Calculated properties

The (001) surface of BaSe3 (space group Cmcm) (11.7 Å film) was studied in PBEsol, where its ionization potential equals 4.54 eV.
Within optB88-vdW, LuAg2O4 (space group I41/a) (remark: doubtful: it includes the strain energy of another functional's geometry) is found to have an energy of formation of -1.57 eV per atom.
An isolated sheet of NbS6Sn2 (space group P-31m) (number of layers: 2) was studied in r2SCAN+D3(BJ), where its mean distance to the nearest neighbour equals 2.467 Å, its height between the outermost atoms equals 8.720 Å and its mean spacing of the layers equals 5.868 Å.
Mn3Ni5Pt2 (space group Pmmm) was studied in PBEsol, where its net moment equals 1.26 μB per atom.
Within r²SCAN, sulfur incorporated on the fluorine sublattice (S_{F}) in F6GaK2Tl (space group R-3) (1 out of 18) is found to have a net spin moment of the cell of 1 μB and a largest spin moment on one atom of 0.497 μB.
beta-BiCsS2(001) (film thickness 3.6 Å) was studied in PBEsol, where its electron affinity equals 2.31 eV.
Co2GaGe2(0001) (space group P-3m1) (film thickness 14.1 Å) was studied in HSE06, where its work function equals 4.88 eV.
Within r²SCAN, the neutral fluorine vacancy (V_{F}) (site 1 of 2) in F6Li2Pb (space group R3) (36-atom cell, μi = μi(pure element)) is found to have a defect formation energy of 3.26 eV.
Within r²SCAN, an isolated sheet of ReSSe3W (remark: doubtful: the cell and its end members may not have kept one structure) is found to have an energy of mixing from WReS4 and WReSe4 as such sheets of 14.00 meV/atom.
Lead incorporated on the tin sublattice (Pb_{Sn}) in Pt2Se8SnV (space group P2/m) (1 out of 4) was studied in r2SCAN+rVV10, where its lattice constant a equals 6.574 Å, its lattice constant b equals 3.713 Å, its lattice constant c equals 10.83 Å, its mean distance from the doped site to its 6 nearest neighbours equals 2.874 Å and its change in volume per atom equals 0.606 %.
Within optPBE-vdW, Cu4MoPt5(101) (space group P4/mmm) (film thickness 10.9 Å) is found to have a work function of 5.20 eV.
Within r²SCAN, rhenium incorporated on the hafnium sublattice (Re_{Hf}) in GeHf2 (space group I4/mcm) (1 out of 16) is found to have a substitution energy of 1.52 eV.